Simulation summary

1. rhombohedral chromium vanadium molybdenum oxide Cr2VMoO6 in R3: r2SCAN+U B/G 2.48, longitudinal wave speed cL 7.82 km/s, shear sound velocity 4.01 km/s, mean sound velocity vm 4.49 km/s, Debye temperature 612 K, minimum lattice thermal conductivity κ_min 1.9 W/m·K
2. Hf8C5N3 in R-3m: r2SCAN meta-GGA shortest Hf–C bond length 2.29 Å, shortest Hf–N bond length 2.31 Å
3. Pb4LaSb3O13 in R3m: r2SCAN meta-GGA formation energy from the elements -1.77 eV per atom
4. trigonal rubidium potassium sodium oxide RbKNa2O2 in P-3m1: r2SCAN meta-GGA formation energy from the elements -1.18 eV per atom
5. rhombohedral cesium rubidium cadmium antimonide Cs2Rb2CdSb2 in R-3m: r2SCAN+rVV10 shifted to the HSE06 gap n(E ⊥ c) at 589 nm 2.67, real part of the refractive index for E ∥ c at 589 nm 4.01
6. Sr4Ca3Sn3N2 in Cmmm: r2SCAN meta-GGA volume-normalised absorption cross-section of a small spherical particle in water over 400–700 nm 12 μm²/μm³, volume-normalised absorption cross-section of a small spherical particle in water over 700–1350 nm 3.4 μm²/μm³
7. orthorhombic actinium rhodium silicide AcRh2Si in Cmcm: r2SCAN meta-GGA volume-normalised absorption cross-section of a small spherical particle in water over 400–700 nm 15 μm²/μm³, volume-normalised absorption cross-section of a small spherical particle in water over 700–1350 nm 4.8 μm²/μm³
8. orthorhombic Zr6FeCo intermetallic in Amm2: r2SCAN meta-GGA formation energy from the elements -0.07 eV per atom
9. monoclinic magnesium manganese oxide MgMn2O4 in Cm: r2SCAN+U conduction-band effective mass along b 1.1 m_e, me* (24° from c*) 1.9 m_e, effective mass of electrons at an angle of 4° to [10−1] 4.9 m_e
10. trigonal potassium mercury uranium chloride KHgUCl6 in P-31c: r2SCAN+rVV10 formation energy from the elements -1.80 eV per atom
11. tetragonal Pd4Cu4Zn intermetallic in I4/mmm: r2SCAN meta-GGA average interband dielectric loss factor ε″ over the 800–2500 nm band 24
12. triclinic rubidium cerium mercury iodide RbCeHg2I8 in P-1: r2SCAN+U mean energy of the filled mercury 5d states measured from the valence band edge -6.61 eV, number of electrons in occupied 5p states per I atom 5.4, mean energy of the filled iodine 5p states measured from the valence band edge -1.60 eV
13. rhombohedral Rh3In3Sn intermetallic in R-3m: r2SCAN meta-GGA average volume of rhodium atoms by Bader partitioning 19.1 Å3, average volume of indium atoms by Bader partitioning 17.6 Å3, average volume of tin atoms by Bader partitioning 19.4 Å3
14. monoclinic C11H16N2O4S in P2_1: r2SCAN+rVV10 conduction-band effective mass 22.00 m_e
15. La2HfPd9 in P4/mmm: r2SCAN meta-GGA mean Bader charge on lanthanum atoms 1.45 e, mean Bader charge on hafnium atoms 1.84 e, mean Bader charge on palladium atoms -0.53 e
16. rhombohedral cesium nickel fluoride CsNiF3 in R-3m: r2SCAN+U elastic stiffness constant C11 79.3 GPa, elastic stiffness constant C12 32.6 GPa, elastic stiffness constant C13 30.2 GPa, elastic stiffness constant C33 108 GPa, elastic stiffness constant C44 24.4 GPa, elastic stiffness constant C14 0.9 GPa